Computed values

| Compound | Symmetry | System | Theory | Result |
|---|---|---|---|---|
| Li2MgCdBi2 | P-4m2 | Be substituting for Mg, 1 in 4 | MACE-MPA-0 (machine-learned potential) | substitutional energy 1.45 eV |
| SrZrO3 (strontium zirconate) | Pnma, no. 62 | Hf replacing Sr (HfSr), sublattice concentration 1/8 | r2SCAN | unit-cell parameter a 5.847 Å; b-axis lattice constant 8.155 Å; lattice constant c 5.731 Å; mean dopant-site bond length (CN = 8) 2.398 Å; relative change in volume per atom -1.602 % |